First-principles data

Within r2SCAN, an O vacancy near the interface of SiO2 on the polar faces of Al0.25Ga0.75N (1.4 Å into the amorphous SiO2 from interface 1, the metal face, (0001), of Al0.25Ga0.75N against SiO2, at a site bonded to 1 Ga + 2 Si) (remark: one site in one model; a metastable level in HSE06; includes a wider rearrangement of the stack; the same calculation in HSE06 missed its lab check) is found to have a (-1/-2) charge transition level above the VBM of Al0.25Ga0.75N of 2.36 eV.